Computed values

When In2Zn2CdO6 [R3m] (biaxially strained by -0.8% in the (11-20) plane) is calculated with PBEsol (remark: doubtful), the hole mass (harmonic mean over directions) is 1.016 m_e. When Mo3WSe3Te5 [P3m1] is calculated with r2SCAN+rVV10, the hole mass (harmonic mean over directions) is 0.999 m_e. When Ti3ZrO8 [Immm] (biaxially strained by +2% in the (001) plane) is calculated with GFN1-xTB (tight binding), the hole mass (harmonic mean over directions) is 0.880 m_e, the energy relative to the unstrained cell is 8.779 meV/atom and the mean in-plane stress, positive in tension is 6.870 GPa. When TiHfO4 [P21/m] (biaxially strained by +2.4% in the (010) plane) is calculated with PBE (remark: doubtful), the hole mass (harmonic mean over directions) is 3.156 m_e. When Si9Ge3N16 [P1] is calculated with WC (remark: doubtful), the hole mass (harmonic mean over directions) is 1.488 m_e. When GeHf3O8 [Cmmm] is calculated with PBE, the hole mass (harmonic mean over directions) is 2.060 m_e. We ran PBE on AlY6N7 [C2/m] and found that its hole mass (harmonic mean over directions) is 0.396 m_e. We ran GLLB-SC on Cu2CsBr3 [Cmcm] (uniaxial strain ∥ [010]: +0.5%) and found that its hole mass (harmonic mean over directions) is 1.621 m_e. When PtHfS4 [P2/m] (biaxially strained by -1.5% in the (100) plane) is calculated with r2SCAN+D3(BJ), the hole mass (harmonic mean over directions) is 0.654 m_e, the energy relative to the unstrained cell is 4.930 meV/atom and the mean in-plane stress, positive in tension is -2.515 GPa. When Sn2PbBaO6 [Amm2] (+1% (001) biaxial strain, out-of-plane dimension fixed) is calculated with PBE+D3(BJ) (remark: doubtful), the hole mass (harmonic mean over directions) is 1.467 m_e. When ZrAl2CaO6 [R32] is calculated with PBE, the hole mass (harmonic mean over directions) is 1.002 m_e. When CdSnO2 [P21/m] (at 2 GPa) is calculated with optB88-vdW, the hole mass (harmonic mean over directions) is 0.901 m_e.